When aqueous-phase [Mg(NO3)(H2O)5]+ (octahedral, singlet, ligand bound by 1 O; ligand, in any protonation state: nitrate) is calculated with ωB97M-V/SMD//B3LYP-D4 with no outer waters, the WBI between Mg and the ligand's donor O is 0.10, the Mg–O_w Wiberg bond index (min) is 0.09 and the highest WBI among the Mg–H2O bonds is 0.10.